Relaxed structures from a DFT study of SiH2Cl adsorbed on Ru/Si-terminated CsCl-type RuSi(110) precovered with 12.3 F per nm²

They can include metastable forms and reference structures, such as a clean host or a free molecule. Learned potentials proposed many of the starting structures, and made any amorphous part.

A slab (ClF12H2Ru32Si33), relaxed in rev-vdW-DF2 with the first 32 atoms held:
80
Lattice="10.1525 0 0 -3.3842 9.5719 0 0 0 22.5" pbc="T T F"
Ru 0.846 1.196 6
Si 3.384 1.196 6
Ru 5.922 1.196 6
Si 8.46 1.196 6
Si 0 3.59 6
Ru 2.538 3.59 6
Si 5.076 3.59 6
Ru 7.614 3.59 6
Ru -0.846 5.982 6
Si 1.692 5.982 6
Ru 4.23 5.982 6
Si 6.768 5.982 6
Si -1.692 8.375 6
Ru 0.846 8.375 6
Si 3.384 8.375 6
Ru 5.922 8.375 6
Si 0 0 8.072
Ru 2.538 0 8.072
Si 5.076 0 8.072
Ru 7.614 0 8.072
Ru -0.846 2.393 8.072
Si 1.692 2.393 8.072
Ru 4.23 2.393 8.072
Si 6.768 2.393 8.072
Si -1.692 4.786 8.072
Ru 0.846 4.786 8.072
Si 3.384 4.786 8.072
Ru 5.922 4.786 8.072
Ru -2.538 7.179 8.072
Si 0 7.179 8.072
Ru 2.538 7.179 8.072
Si 5.076 7.179 8.072
Ru 0.883 1.181 10.037
Ru 5.924 1.209 9.97
Ru 4.262 5.994 10.006
Ru 5.91 8.377 10.035
Ru 2.591 3.567 10.057
Ru 7.597 3.59 10.053
Ru -0.858 6 10.054
Ru 0.846 8.379 10.053
Si 3.462 1.187 10.155
Si 8.469 1.192 10.186
Si -0.085 3.608 10.213
Si 1.729 5.953 10.175
Si 6.851 6.015 10.241
Si 3.328 8.396 10.16
Si 5.092 3.624 10.253
Si -1.72 8.358 10.343
Ru 7.45 0.094 12.029
Si 1.706 2.475 12.013
Ru 0.869 4.787 12.011
Ru 2.577 7.073 12.042
Si 5.001 7.232 12.015
Ru 9.295 2.3 12.053
Ru 2.599 0.141 12.207
Ru 4.478 2.247 12.184
Ru 5.926 4.893 12.211
Ru 7.423 7.46 12.398
Si 1.65 9.409 12.491
Si 6.842 2.662 12.679
F -1.019 4.605 13.537
F 0.477 6.777 13.516
Si 7.686 5.462 13.651
Si -0.797 7.867 13.695
F -0.143 0.966 13.801
H 4.345 2.627 13.831
F 3.015 5.421 13.862
Si 6.447 8.898 14.028
F 1.935 9.022 14.087
Si 3.151 1.458 14.171
Si 4.638 5.19 14.187
F 4.796 9.056 14.164
F 7.254 2.459 14.258
Cl 1.744 2.789 15.014
F 4.921 6.556 14.999
F 7.573 5.44 15.249
F -0.715 7.996 15.285
H 3.78 0.897 15.388
F 4.639 4.116 15.376
F 6.861 8.759 15.556

A slab (ClF12H2Ru32Si33), relaxed in rev-vdW-DF2 with the first 32 atoms held:
80
Lattice="10.1525 0 0 -3.3842 9.5719 0 0 0 22.5" pbc="T T F"
Ru 0.846 1.196 6
Si 3.384 1.196 6
Ru 5.922 1.196 6
Si 8.46 1.196 6
Si 0 3.59 6
Ru 2.538 3.59 6
Si 5.076 3.59 6
Ru 7.614 3.59 6
Ru -0.846 5.982 6
Si 1.692 5.982 6
Ru 4.23 5.982 6
Si 6.768 5.982 6
Si -1.692 8.375 6
Ru 0.846 8.375 6
Si 3.384 8.375 6
Ru 5.922 8.375 6
Si 0 0 8.072
Ru 2.538 0 8.072
Si 5.076 0 8.072
Ru 7.614 0 8.072
Ru -0.846 2.393 8.072
Si 1.692 2.393 8.072
Ru 4.23 2.393 8.072
Si 6.768 2.393 8.072
Si -1.692 4.786 8.072
Ru 0.846 4.786 8.072
Si 3.384 4.786 8.072
Ru 5.922 4.786 8.072
Ru -2.538 7.179 8.072
Si 0 7.179 8.072
Ru 2.538 7.179 8.072
Si 5.076 7.179 8.072
Ru 7.629 3.574 9.964
Ru -0.854 6.015 10.019
Ru 4.237 5.97 10.004
Ru 5.95 8.357 10.005
Ru 0.862 1.192 10.072
Ru 5.905 1.207 10.055
Ru 2.557 3.542 10.078
Si 6.768 5.967 10.125
Si 3.348 1.179 10.199
Si 8.47 1.183 10.181
Si -0.063 3.64 10.171
Si 5.043 3.565 10.153
Si 1.671 5.959 10.16
Si 3.415 8.375 10.165
Ru 0.797 8.467 10.179
Si -1.701 8.412 10.381
Ru 9.175 2.476 12.048
Ru 5.965 4.609 12.033
Ru 2.605 7.07 11.967
Ru 7.641 0.019 12.05
Si 1.567 2.508 12.062
Ru 0.836 4.853 12.052
Ru 7.52 7.117 12.131
Si 1.841 9.443 12.231
Ru 4.236 2.222 12.314
Si 5.095 6.931 12.401
Si 8.438 4.774 12.456
Ru 2.087 0.123 12.612
Si 6.74 2.284 12.704
Si 4.264 4.305 13.604
F 2.816 5.134 13.646
F 0.22 6.735 13.727
H 4.809 1.884 13.808
F 1.849 8.877 13.812
F 5.548 9.291 13.873
F 4.785 6.939 14.033
Si 0.269 0.429 14.068
F -1.54 4.654 14.085
F -0.391 1.944 14.207
Si -0.825 7.939 14.155
F 6.917 2.162 14.328
Si 3.152 1.336 14.362
F -2.242 7.093 14.397
F 4.692 4.289 15.139
H 4.013 0.766 15.422
Cl 2.105 2.758 15.483
F 0.505 0.037 15.601
F -0.378 8.155 15.671

A slab (ClF12H2Ru32Si33), relaxed in rev-vdW-DF2 with the first 32 atoms held:
80
Lattice="10.1525 0 0 -3.3842 9.5719 0 0 0 22.5" pbc="T T F"
Ru 0.846 1.196 6
Si 3.384 1.196 6
Ru 5.922 1.196 6
Si 8.46 1.196 6
Si 0 3.59 6
Ru 2.538 3.59 6
Si 5.076 3.59 6
Ru 7.614 3.59 6
Ru -0.846 5.982 6
Si 1.692 5.982 6
Ru 4.23 5.982 6
Si 6.768 5.982 6
Si -1.692 8.375 6
Ru 0.846 8.375 6
Si 3.384 8.375 6
Ru 5.922 8.375 6
Si 0 0 8.072
Ru 2.538 0 8.072
Si 5.076 0 8.072
Ru 7.614 0 8.072
Ru -0.846 2.393 8.072
Si 1.692 2.393 8.072
Ru 4.23 2.393 8.072
Si 6.768 2.393 8.072
Si -1.692 4.786 8.072
Ru 0.846 4.786 8.072
Si 3.384 4.786 8.072
Ru 5.922 4.786 8.072
Ru -2.538 7.179 8.072
Si 0 7.179 8.072
Ru 2.538 7.179 8.072
Si 5.076 7.179 8.072
Ru 5.901 1.188 10.039
Ru 7.6 3.561 9.988
Ru -0.836 5.997 10.03
Ru 4.256 5.989 10.018
Ru 5.94 8.366 10.012
Ru 0.856 1.2 10.06
Ru 2.599 3.526 10.059
Si 1.702 5.913 10.149
Ru 0.797 8.456 10.146
Si 3.361 1.162 10.188
Si 8.485 1.197 10.181
Si 5.054 3.546 10.159
Si -0.078 3.65 10.184
Si 6.811 5.963 10.161
Si 3.4 8.376 10.151
Si -1.712 8.383 10.336
Ru 7.647 0.036 12.016
Si 1.659 2.457 12.036
Ru 9.196 2.496 12.029
Ru 0.975 4.726 12.021
Ru 2.517 7.108 11.952
Ru 5.925 4.686 12.086
Ru 7.463 7.165 12.183
Si 1.853 9.485 12.248
Ru 4.27 2.195 12.309
Si 4.997 7.03 12.295
Ru 2.138 0.114 12.516
Si 6.777 2.451 12.686
F 0.486 6.752 13.448
Si 4.271 4.289 13.639
Si 7.59 5.292 13.633
F -1.134 4.425 13.694
F 2.756 4.987 13.667
Si -0.905 7.66 13.682
F 1.975 8.958 13.835
F 5.573 9.262 13.813
H 4.676 1.954 13.909
F 4.442 7.01 13.879
Si 0.323 0.347 14.005
F -0.293 1.873 14.183
F 6.986 2.217 14.301
Si 3.18 1.114 14.383
F 4.611 4.268 15.194
F 7.285 5.389 15.197
F -0.921 7.559 15.278
H 3.964 0.409 15.422
F -2.84 9.459 15.519
Cl 2.204 2.54 15.553

A slab (ClF12H2Ru32Si33), relaxed in rev-vdW-DF2 with the first 32 atoms held:
80
Lattice="10.1525 0 0 -3.3842 9.5719 0 0 0 22.5" pbc="T T F"
Ru 0.846 1.196 6
Si 3.384 1.196 6
Ru 5.922 1.196 6
Si 8.46 1.196 6
Si 0 3.59 6
Ru 2.538 3.59 6
Si 5.076 3.59 6
Ru 7.614 3.59 6
Ru -0.846 5.982 6
Si 1.692 5.982 6
Ru 4.23 5.982 6
Si 6.768 5.982 6
Si -1.692 8.375 6
Ru 0.846 8.375 6
Si 3.384 8.375 6
Ru 5.922 8.375 6
Si 0 0 8.072
Ru 2.538 0 8.072
Si 5.076 0 8.072
Ru 7.614 0 8.072
Ru -0.846 2.393 8.072
Si 1.692 2.393 8.072
Ru 4.23 2.393 8.072
Si 6.768 2.393 8.072
Si -1.692 4.786 8.072
Ru 0.846 4.786 8.072
Si 3.384 4.786 8.072
Ru 5.922 4.786 8.072
Ru -2.538 7.179 8.072
Si 0 7.179 8.072
Ru 2.538 7.179 8.072
Si 5.076 7.179 8.072
Ru 0.874 1.176 10.035
Ru 5.901 1.219 9.97
Ru -0.849 5.992 10.017
Ru 4.254 5.968 10.027
Ru 0.812 8.357 10.014
Si 3.418 1.136 10.146
Ru 2.567 3.559 10.07
Ru 7.568 3.58 10.066
Ru 5.908 8.331 10.073
Si 8.476 1.155 10.152
Si -0.119 3.624 10.187
Si 1.718 5.919 10.178
Si 6.789 5.941 10.219
Si -1.757 8.351 10.248
Si 3.294 8.368 10.159
Si 5.059 3.619 10.314
Ru 7.424 0.085 11.963
Ru 9.323 2.293 12.01
Si 1.71 2.422 12.021
Ru 0.74 4.817 12.016
Ru 2.508 7.092 12.04
Ru 4.355 2.168 12.175
Ru 7.622 7.134 12.195
Ru -0.754 9.543 12.215
Ru 5.922 4.849 12.324
Si 5.104 7.282 12.291
Si 6.746 2.524 12.492
Si 0.012 7.2 12.615
Si 1.693 9.36 12.625
F 9.725 0.673 13.598
Si -2.608 9.103 13.579
F -1.121 4.214 13.735
F 4.913 8.105 13.758
H 4.295 2.37 13.87
F 3.025 5.592 13.947
F 7.188 2.156 14.056
Si 7.509 4.832 14.06
Si 3.055 1.278 14.192
F 0.274 6.936 14.213
F 2.066 9.188 14.219
Si 4.571 5.072 14.293
F -2.207 6.384 14.388
Cl 1.564 2.605 14.923
F -2.545 8.829 15.15
F 4.309 3.848 15.302
F 5.07 6.168 15.35
H 3.618 0.743 15.45
F 7.273 4.303 15.542

A slab (F12Ru32Si32), relaxed in rev-vdW-DF2 with the first 32 atoms held:
76
Lattice="10.1525 0 0 -3.3842 9.5719 0 0 0 22.5" pbc="T T F"
Ru 0.846 1.196 6
Si 3.384 1.196 6
Ru 5.922 1.196 6
Si 8.46 1.196 6
Si 0 3.59 6
Ru 2.538 3.59 6
Si 5.076 3.59 6
Ru 7.614 3.59 6
Ru -0.846 5.982 6
Si 1.692 5.982 6
Ru 4.23 5.982 6
Si 6.768 5.982 6
Si -1.692 8.375 6
Ru 0.846 8.375 6
Si 3.384 8.375 6
Ru 5.922 8.375 6
Si 0 0 8.072
Ru 2.538 0 8.072
Si 5.076 0 8.072
Ru 7.614 0 8.072
Ru -0.846 2.393 8.072
Si 1.692 2.393 8.072
Ru 4.23 2.393 8.072
Si 6.768 2.393 8.072
Si -1.692 4.786 8.072
Ru 0.846 4.786 8.072
Si 3.384 4.786 8.072
Ru 5.922 4.786 8.072
Ru -2.538 7.179 8.072
Si 0 7.179 8.072
Ru 2.538 7.179 8.072
Si 5.076 7.179 8.072
Ru 5.943 1.221 9.951
Ru 2.58 3.558 10.024
Ru 7.61 3.562 10.009
Ru -0.842 5.975 10.042
Ru 4.254 6 10.03
Ru 0.824 8.381 10.022
Si 3.404 1.138 10.106
Ru 0.855 1.204 10.064
Ru 5.885 8.372 10.102
Si 8.482 1.162 10.24
Si -0.062 3.633 10.174
Si 5.061 3.582 10.181
Si 1.7 5.93 10.207
Si 6.828 5.953 10.189
Si 3.341 8.377 10.16
Si -1.712 8.39 10.31
Ru 7.234 0.187 12.034
Si 1.893 2.34 12.044
Ru 9.264 2.453 12.032
Ru 2.49 7.188 12.029
Ru 4.373 2.183 12.095
Ru 0.995 4.601 12.051
Ru 5.936 4.723 12.14
Si 5.047 7.113 12.209
Ru 7.551 7.16 12.181
Ru -0.862 9.545 12.266
Si 6.846 2.532 12.729
Si 1.478 9.436 12.834
F 0.642 6.574 13.474
Si 4.267 4.086 13.616
Si 7.65 5.291 13.646
Si -0.72 7.583 13.579
F -1.104 4.365 13.727
F 2.837 4.937 13.71
F 4.66 7.562 13.762
F -0.117 1.528 13.999
Si 1.12 0.42 14.164
F 7.067 2.344 14.34
F 1.822 9.136 14.404
F 6.978 8.766 14.68
F 4.434 3.703 15.153
F 7.349 5.441 15.206
F -0.753 7.62 15.179
F 1.877 1.016 15.432
